Simulation summary

Measurements on Ag (Fm-3m) find a work function of 4.3 eV (approximate). the (311) fcc Ag surface (4.9 Å film) was studied in PBEsol, where its E_vac − EF equals 4.34 eV.

Within r2SCAN, the (010) Sc2CoSi2 surface [No. 12] (3.9 Å film) is found to have an E_vac − EF of 3.85 eV.

Mg2AlNb6C3 [No. 8] was studied in r2SCAN, where its electronic DOS in a window of about ±0.4 eV centered on the Fermi energy equals 0.423 states/eV per atom, its GH equals 94.29 GPa, its Young's modulus (Voigt–Reuss–Hill average) equals 233.5 GPa, its alloy formation enthalpy from the R3m parent compounds MgNb2C and AlNb2C equals 1.120 meV atom⁻¹, its Poisson's ratio νH in the Hill approximation equals 0.238 and its polycrystalline longitudinal sound velocity equals 6.764 km s⁻¹.

Within SevenNet-l3i5 (machine-learned potential), the neutral point defect V_Ir in Cs2IrF6 [No. 225] (36-atom cell, from the pure elements) is found to have a formation enthalpy of 6.62 eV.